Computed values

Calculations on MnReB4 (P-6m2) with r2SCAN yield a magnetic moment of 0.0 μ_B/atom.